{"formula": "baddeleyite-type hafnium(IV) oxide", "case": "C at the O position next to N at the O position, charge 0, spin 1/2, on the O site with 4 Hf at a mean 2.20 Å and the O site with 3 Hf at a mean 2.08 Å, about C1 symmetry, nucleus: Hf with 6 O at 2.05 to 2.25 Å and 1 N at 2.55 Å, 3.87 Å from the atom with the most spin", "xc": "r²SCAN on HSE06 geometries", "remark": "this charge is never the stable one; the isotropic part lacks core polarization", "¹⁷⁷Hf isotropic hyperfine parameter a_iso [MHz]": 11.3, "dipolar ¹⁷⁷Hf hyperfine coupling constant T (A∥ = a_iso + 2T) [MHz]": 1.46}